DFT results

Calculations on Sr2RbBr4Cl (space group I4/mcm) with r2SCAN+rVV10 yield a density of 4.12 g/cm³, an energy above competing phases of 30 meV/atom and a cohesive energy of 3.90 eV/atom.

With DFT-r2SCAN, we obtain for orthorhombic cerium orthotantalate a density of 7.86 g/cm³, an energy above competing phases of 13 meV/atom and a cohesive energy of 7.36 eV/atom.

With DFT-PBE, we obtain for Ru4Nb3Zr (space group Im-3m) a density of 9.85 g/cm³, an energy above competing phases of 31 meV/atom, a cohesive energy of 7.05 eV/atom and a states at Fermi level of 1.47 per eV per atom.

Calculations on PtRe3B5 (space group P3m1) with DFT-PBE yield a density of 14.43 g/cm³, an energy above competing phases of 174 meV/atom, a cohesive energy of 6.92 eV/atom and a states at Fermi level of 0.49 per eV per atom.

Calculations on BaMnP2 (space group P21/m) with DFT-r2SCAN yield a density of 4.52 g/cm³, an energy above competing phases of 89 meV/atom, a cohesive energy of 3.95 eV/atom and a states at Fermi level of 0.07 per eV per atom.

Calculations on MoNaO3 (space group P-1) with r2SCAN+U yield a density of 4.35 g/cm³ and an energy above competing phases of 74 meV/atom.

Calculations on VTiH4 (space group R-3m) with DFT-r2SCAN yield a density of 4.18 g/cm³, an energy above competing phases of 19 meV/atom, a cohesive energy of 3.51 eV/atom and a states at Fermi level of 0.40 per eV per atom.

Calculations on K4Au5Sn (space group C2/m) (no spin) with DFT-r2SCAN yield a density of 7.42 g/cm³, a cohesive energy of 2.72 eV/atom and a states at Fermi level of 0.22 per eV per atom.

Calculations on elpasolite LuNaRb2F6 with r2SCAN+rVV10 yield a density of 4.87 g/cm³, an energy above competing phases of -10 meV/atom and a cohesive energy of 4.86 eV/atom.

Calculations on Fe2MnF6 (space group P42/mnm) with r2SCAN+U yield a density of 4.12 g/cm³ and an energy above competing phases of 2 meV/atom.

With r2SCAN+rVV10, we obtain for NbIBr3 (space group C2) a density of 4.93 g/cm³ and a cohesive energy of 3.45 eV/atom.

With r2SCAN+rVV10, we obtain for VNbRb2H6 (space group P-3m1) a density of 3.19 g/cm³, an energy above competing phases of 89 meV/atom and a cohesive energy of 2.96 eV/atom.

With DFT-r2SCAN, we obtain for Pd3Th3Sb4 (space group I-43d) a density of 10.25 g/cm³, an energy above competing phases of -173 meV/atom and a cohesive energy of 5.18 eV/atom.

Calculations on CrF3 (space group Imma) with r2SCAN+U yield a density of 3.62 g/cm³ and an energy above competing phases of 12 meV/atom. Experiment gives CrF3 (R-3c) a density of 3.78 g/cm³.

With DFT-PBE, we obtain for AuSrOBr (space group Cmcm) a density of 5.83 g/cm³, an energy above competing phases of 28 meV/atom and a cohesive energy of 3.87 eV/atom.

Calculations on TaOF3 (space group Cmcm) with r2SCAN+rVV10 yield a density of 6.60 g/cm³, an energy above competing phases of -43 meV/atom and a cohesive energy of 6.21 eV/atom.

With DFT-r2SCAN, we obtain for stannic sulfide (SnS2) (space group Fd-3m) a density of 4.27 g/cm³, an energy above competing phases of -79 meV/atom and a cohesive energy of 3.54 eV/atom. As measured, SnS2 (P-3m1) has a density of 4.49 g/cm³ and a cohesive energy of 3.49 eV per atom (heats of formation).

With DFT-PBE, we obtain for Zn2Pd3Cr (space group P4/mmm) a density of 9.57 g/cm³, an energy above competing phases of 42 meV/atom, a cohesive energy of 3.29 eV/atom and a states at Fermi level of 0.65 per eV per atom.

Calculations on TlOF (space group P4/nmm) with DFT-r2SCAN yield a density of 9.75 g/cm³, an energy above competing phases of 114 meV/atom, a cohesive energy of 3.22 eV/atom and a states at Fermi level of 0.09 per eV per atom. Experiment gives TlOF (cubic, I213) a density of 9.9 g/cm³.

With r2SCAN+rVV10, we obtain for Fe8Gd8Br3 (space group P3m1) a density of 7.45 g/cm³, an energy above competing phases of 87 meV/atom, a cohesive energy of 4.49 eV/atom and a states at Fermi level of 0.33 per eV per atom.

With r2SCAN+rVV10, we obtain for NaH2S2O7F (space group P-1) a density of 2.17 g/cm³, an energy above competing phases of 16 meV/atom and a cohesive energy of 4.07 eV/atom.

Calculations on TlPF6Ar2 (space group P-3m1) with DFT-r2SCAN yield a density of 3.42 g/cm³, an energy above competing phases of 20 meV/atom and a cohesive energy of 3.23 eV/atom.

With DFT-PBE, we obtain for Ba2MgMoO6 (space group Fm-3m) a density of 6.01 g/cm³, an energy above competing phases of -42 meV/atom and a cohesive energy of 5.66 eV/atom.

Calculations on AuTlRb2S2 (space group C2/c) with DFT-PBEsol yield a density of 5.43 g/cm³.

Calculations on Li5TlS4 (space group Pmm2) with DFT-r2SCAN yield a density of 3.21 g/cm³, an energy above competing phases of 52 meV/atom and a cohesive energy of 3.34 eV/atom.

Calculations on GdSrLiTe3 (space group Cmcm) with DFT-PBE yield a density of 5.56 g/cm³, an energy above competing phases of 18 meV/atom and a cohesive energy of 3.80 eV/atom.

With DFT-r2SCAN, we obtain for RhFeBa3O7 (space group I4mm) a density of 6.73 g/cm³, an energy above competing phases of 36 meV/atom, a cohesive energy of 5.18 eV/atom and a states at Fermi level of 0.29 per eV per atom.

With DFT-r2SCAN, we obtain for SrBeSbH (space group P3m1) a density of 4.75 g/cm³ and a cohesive energy of 3.35 eV/atom.

With DFT-r2SCAN, we obtain for aluminium orthoborate (AlBO3) (space group C2/c) a density of 3.81 g/cm³, an energy above competing phases of 50 meV/atom and a cohesive energy of 6.57 eV/atom.

With DFT-r2SCAN, we obtain for Ga5Au3La2 (space group P4mm) a density of 9.78 g/cm³, a cohesive energy of 3.95 eV/atom and a states at Fermi level of 0.36 per eV per atom.

Calculations on Ni5BaP3 (space group Cmcm) with DFT-r2SCAN yield a density of 6.91 g/cm³, an energy above competing phases of 43 meV/atom, a cohesive energy of 4.66 eV/atom and a states at Fermi level of 0.55 per eV per atom.

With r2SCAN+rVV10, we obtain for K2CoO3 (space group Cmcm) a density of 2.92 g/cm³ and a cohesive energy of 4.06 eV/atom.